Calculated properties

uncovered (0001) face of cobalt, surface Co atom (bonded to 9 Co, and to 2 C and Mo of the adsorbate; 0.2 Å above the adsorbate-free surface's top heavy atom) beside intact adsorbed Mo(CO)6, adsorbed at a surface density of 1.19 × 10¹⁴ per cm²; PBEsol ΔSCF on r²SCAN+rVV10 geometries (remark: its lab check passed, but had no case like this; at best metastable, as a reacted form is lower; about the mean of a spin-split line); core-level Co 2p3/2 binding-energy shift (relative to the substrate's own line): -0.09 eV
dissociation of adsorbed Mo(N(CH3)2) into Mo* and N(CH3)2* on Mo(321); rev-vdW-DF2 (remark: this method puts whole depositions too far uphill); reaction energy (each species adsorbed separately): -0.37 eV
gas-phase reaction AlMe(NH2)2 → Al(NH2)2 + Me; PBE0-D3(BJ); Al-C distance to the leaving ligand in the reactant: 1.948 Å; total Wiberg-Mayer bond order to the leaving ligand: 0.82; relaxed force constant of the bond that breaks: 236 N/m; Bader charge on the leaving ligand in the reactant: -0.76 e; electronic dissociation energy to unrelaxed fragments: 394 kJ/mol
indium(III) arsenide (InAs) [F-43m], Zn_In at the (111) CTB, ortho-twin, in the -1 charge state; HSE06 on r²SCAN geometries (remark: not checked against measurements); segregation energy (on the site nearest the fault plane, negative if bound, from the side of the polar fault on which the guest's energy is lower): 0.016 eV; segregation energy (on the lowest site near the fault, negative if bound, from the side of the polar fault on which the guest's energy is lower): -0.001 eV
dried amorphous SiO2 surface exposing strained Si sites (free OH density 1.4 nm⁻²), reaction MoO2Cl2 → MoO2Cl2* (in which the surface's O-Si bond parts) at a full inhibitor layer of (dimethylamino)trimethylsilane (bound by SiMe3(NMe2) → SiC3H9* + C2H6N*; 0.7 per nm²), A = 1.45 nm² per cell; optB88-vdW//r²SCAN+rVV10 (remark: not checked against measurements; one patch of a glass that a learned potential made; the slab has a lower form); reaction energy (from the separated reactants to the adsorbed products): -1.58 eV
C on Sb's site in free-standing monolayer antimonene (buckled honeycomb); r²SCAN+rVV10 (remark: not checked against measurements); formation energy when neutral (from graphite and solid Sb): 3.42 eV; formation energy when neutral (with Sb from the monolayer itself and the rest from the elements): 3.61 eV
H in place of one Ir atom 4.4 Å below the Al/Ir-terminated IrAl(110) surface, H sits at the side of the vacancy, whose formation is included; rev-vdW-DF2; height of H above the clean surface's top atoms: -3.48 Å; displacement of H from the lattice site: 1.29 Å; distance from H to the nearest Ir: 1.65 Å; Bader charge of H: -0.34 e; largest displacement of a host atom: 0.13 Å
amorphous MoO3 with an OH density of 4.1 nm⁻², as a model of native Mo oxide, reaction O-H* + Ru(tmm)(CO)3 → O-Ru(CO)3(tmm·H)* (Ru(tmm)(CO)3 = tricarbonyl(trimethylenemethane)ruthenium) at a full inhibitor layer of acetic acid (bound by AcOH + OH* → C2H3O2* + H2O; 4.1 per nm²), less one molecule per cell,, 1.46 nm² slab cell, gas phase at 10 Pa; transition-state theory on HSE06-D3(BJ)//r²SCAN+rVV10 (remark: not checked against measurements; a structure isn't fully relaxed; from a constrained structure, not a true saddle; one patch of a glass that a learned potential made; the reference layer relaxed to a lower form; with estimated vibrations); Arrhenius activation energy of the reaction from the adsorbed state (250 °C): 1.02 eV; log10 of the rate constant of the reaction from the adsorbed state in s⁻¹ (250 °C): 3.3; log10 of the reverse rate constant in s⁻¹ (250 °C): 1.7; log10 of the forward rate per site in s⁻¹, ignoring the reverse reaction (250 °C): -5.5
diamond cubic Si [Fd-3m], interstitial Hf, charge 0, spin 1, about C3v symmetry, nucleus: Si with 4 Si at 2.34 to 2.46 Å and 1 Hf at 2.77 Å, 2.77 Å from the atom with the most spin, mean of 3 alike; DD-PBE0 on HSE06 geometries (remark: the ground state is unsure; sensitive to the k-mesh; the isotropic part lacks core polarization); isotropic ²⁹Si hyperfine coupling a: -1.21 MHz; axial ²⁹Si hyperfine coupling b (A∥ = a + 2b): -5.40 MHz
gas-phase reaction MoF4 → MoF3 + F; RPBE//PBE0-D3(BJ); reaction enthalpy at 298 K: 442.7 kJ/mol
hexagonal lanthana [P-3m1], lanthanum monovacancy, spin state with total moment 1 μB for defect charge 0 and 0 μB for defect charge -1, metastable form of the defect at charge -1; HISS (remark: the same atoms are lower as another defect; such values missed their lab check); relaxation energy (charge 0, from the geometry of charge -1): 1.51 eV; Huang Rhys factor (charge 0, from the geometry of charge -1): 48; effective phonon energy (charge 0, along the 0/-1 configuration coordinate): 28 meV; relaxation energy (charge -1, from the geometry of charge 0): 1.64 eV; Huang Rhys factor (charge -1, from the geometry of charge 0): 50; effective phonon energy (charge -1, along the 0/-1 configuration coordinate): 30 meV
freestanding HfO2 membrane with (-111) faces and 8 cation layers, derived from the monoclinic P21/c polymorph, 4 H2O(ads) per side per cell, cell area 44 Å²; LDA on r²SCAN+rVV10 geometries (remark: the same calculation in r2SCAN+rVV10 missed its lab check); surface energy (mean of both faces, relative to the crystal and free H2O at 0 K): -0.85 J/m²; energy change from the bare film (per H2O taken up, negative if favorable): -1.526 eV
CsCl-type ZrZn; rev-vdW-DF2 (remark: not checked against measurements); energy of formation: -0.30 eV per atom
O-site N in amorphous In-Zn mixed oxide ([In]:[Zn] = 1:2), at the oxygen site bound to zinc at 2.02 and 2.04 Å and to indium at 2.09 and 2.16 Å prior to defect formation; HSE06 (remark: a learned potential made the glass; not checked against measurements, and a related check on crystals missed; one site in one model); reaction energy of filling the O vacancy (negative if favourable) (from ½N2, charge 0 when empty and -1 when filled, Fermi level at the conduction band minimum): 1.24 eV; reaction energy of filling the O vacancy (negative if favourable) (from ½N2, charge +2 when empty and -1 when filled, Fermi level at the conduction band minimum): 1.78 eV
gas-phase dissociative ionization e⁻ + Rh(C5Me5)(CO)2 → Rh(CO)2⁺ + C5Me5 + 2 e⁻; B2GP-PLYP-D3(BJ)//ωB97X-D3(BJ) (remark: not checked against measurements; a ground state's spin is unsure); thermochemical threshold energy at 0 K: 12.17 eV
beta-silicon nitride, phosphorus incorporated on the silicon sublattice, overall spin moment 1 μB when the defect charge is -2, 0 μB when it is -3; HSE06 (remark: it has rearranged away from the named sites; one charge is never the lowest (negative U); such values missed their lab check); emission width at 0 K (hole capture at charge -3): 0.64 eV
gas-phase dissociation WO2Me → W(O)Me + O; r²SCAN-D4//ωB97X-D3(BJ) (remark: not checked against measurements); bond dissociation energy at 0 K: 7.67 eV
hexagonal gallium(III) nitride, interstitial silver atom; HSE06 (remark: this charge state isn't settled); distance from the Ag atom to its nearest neighbour, N (charge +2): 2.07 Å
unsupported 8-cation-layer (101) slab cleaved from ferroelectric o-ZrO2 (Pca21), P ∥ c, 2 H2O(ads) per face, 37 Å² cell; PBEsol on r²SCAN+rVV10 geometries (remark: the same calculation in r2SCAN+rVV10 missed its lab check; includes the effect of the field from its faces' net charge; it may have no barrier to the lower form; only metastable); energy change from the bare film (per H2O taken up, negative if favorable): -1.624 eV
first transition state in the aqueous cleavage of the Si-Si bond of SiH2(OH)-SiH2OH (a cluster model of silicon) by F⁻, 3 further explicit waters, etchant at 1 mol/L, associative path; at this point: Si-F forms; B3LYP-D4/C-PCM; Si-Si distance (bond to the leaving group): 2.346 Å; magnitude of the imaginary frequency: 114 cm-1; Si-F distance (forming bond): 2.204 Å; angle between the forming bond and the bond to the leaving group: 88 degrees
hafnium orthosilicate (HfSiO4) [I4_1/amd], germanium incorporated on the hafnium sublattice, -1 charge state, S = 1/2, near-C2v symmetry; PBEsol on HSE06 geometries (remark: this charge is never the stable one); net spin on all the Ge atoms: 0.41 electrons; net spin on all the Hf atoms: 0.01 electrons; net spin on all the O atoms: 0.55 electrons; net spin on all the Si atoms: 0.03 electrons
amorphous In-Ga-Zn oxide (In:Ga:Zn = 1:2:1), O atom (bonded to 2 In, 1 Ga and 1 Zn; 2.85 Å from the defect) at an O vacancy (charge 0; the missing O was bonded to 1 In, 2 Ga and 1 Zn; nearest metals Ga at 1.6 Å, In at 1.7 Å, Ga at 2.5 Å, Zn at 2.6 Å and In at 3.8 Å); HSE06 on r²SCAN geometries (remark: such values missed their lab check; a learned potential made the glass); quadrupole coupling C_Q of ¹⁷O: -3.86 MHz
platinum (Pt) [Fm-3m], cleavage fracture on a (111) plane decorated with Si_Pt substitutional defects, Si in the uncleaved crystal, Si areal density 3.72 nm⁻², i.e. 1 per 4 primitive 2D cells, uncharged cell, interlayer spacing 2.27 Å at the cut; r2SCAN (remark: a lower, probably false magnetic state was set aside); Bader charge of Si: 1.60 e; shortest Si-Pt distance: 2.367 Å; expansion normal to the sheet: 0.06 Å
Pt at the coincidence-site-lattice interface Cu(111)/bcc Ta(110), 1 solute per 0.78 nm², 14:10 surface unit cell match, twist angle 10.2°, Ta strain 3.1% and -2.7%; r2SCAN (remark: not checked against measurements; an idealized interface, with no sites tried inside the Ta; the conductor would break within itself first); free-surface segregation energy from a substitutional site in bulk Cu (negative if bound) (solute on the Ta fracture surface): -1.01 eV